According to PBEsol+SOC, NaCl-type GaTe (biaxial ε_∥ = +1.5%, (001) plane) has an electronic density of states near the Fermi level (within about 0.2 eV) of 0.410 states/eV per atom and an average Fermi velocity of 11.02 10⁵ m/s.

At the r2SCAN level, Zr2NS [P63/mmc] shows an electronic density of states near the Fermi level (within about 0.2 eV) of 0.385 states/eV per atom.

At the HSE06 level, Cr4NbHf [F-43m] shows an electronic density of states near the Fermi level (within about 0.2 eV) of 0.393 states/eV per atom.

According to r2SCAN, Zn3Pt2Sc [P6/mmm] has an electronic density of states near the Fermi level (within about 0.2 eV) of 0.526 states/eV per atom, an orientationally averaged unscreened plasma frequency of 6.282 eV, a Drude ħω_p (ab-plane component) of 5.096 eV, a free-carrier plasma energy in the c direction of 8.151 eV, a directionally averaged resistivity–mean free path product of 9.578 10⁻¹⁶ Ω m² and a product of resistivity and electron mean free path in the ab plane of 12.38 10⁻¹⁶ Ω m².

According to HSE06, Zr4GeSi [I422] (biaxial ε_∥ = -3%, (100) plane) has an electronic density of states near the Fermi level (within about 0.2 eV) of 0.356 states/eV per atom, an energy relative to the unstrained structure of 31.84 meV/atom and an average of the two in-plane principal stresses (tension taken as positive) of -9.134 GPa.

According to r2SCAN, TaYGe [P4/nmm] (remark: doubtful: the average over energy may be far from the value at the Fermi level itself, and can even change the other way) has an electronic density of states near the Fermi level (within about 0.2 eV) of 0.929 states/eV per atom.

At the HSE06 level, Y6O [P-31m] (with the lattice vectors of Sc6O) shows an electronic density of states near the Fermi level (within about 0.2 eV) of 0.932 states/eV per atom.

At the HSE06 level, AgAuCa [Imm2] shows an electronic density of states near the Fermi level (within about 0.2 eV) of 0.314 states/eV per atom, a Hill shear modulus of 15.54 GPa, an E_VRH of 42.80 GPa, a Voigt-Reuss-Hill Poisson ratio ν_VRH of 0.377, a longitudinal acoustic velocity (polycrystalline average) of 3.096 km s⁻¹ and a transverse sound velocity v_t of the polycrystalline aggregate of 1.376 km s⁻¹.

According to vdW-DF-C09, InGaB2P4 [Amm2] has an electronic density of states near the Fermi level (within about 0.2 eV) of 0.017 states/eV per atom.

At the PBEsol level, GaAuYMg [F-43m] (+1% uniaxial strain parallel to [110]) (remark: doubtful) shows an electronic density of states near the Fermi level (within about 0.2 eV) of 0.337 states/eV per atom and an average Fermi velocity of 8.292 10⁵ m/s.

According to M11-L, Zn3Ge5 [R-3m] (remark: doubtful) has an electronic density of states near the Fermi level (within about 0.2 eV) of 0.342 states/eV per atom.

At the PBEsol level, CuAgHf4 [P4/mmm] shows an electronic density of states near the Fermi level (within about 0.2 eV) of 0.523 states/eV per atom, a Hill shear modulus of 57.26 GPa, an E_VRH of 149.4 GPa, a second-order elastic constant C11 of 206.8 GPa, a second-order elastic constant C12 of 72.63 GPa and a second-order elastic constant C13 of 105.5 GPa.